DFT results

## Sr2TiFeO6 [P4/mmm], on the lattice of Sr2RuFeO6
DFT-PBEsol results
average nearest-neighbor distance ⟨dNN⟩: 2.066 Å
average of the 6 shortest interatomic distances from the Ti site: 1.944 Å

## NaCl-type silver iodide
DFT-PBE results
remark: doubtful
low-frequency dielectric constant: 25
measured: AgI (sphalerite, F-43m): static permittivity 10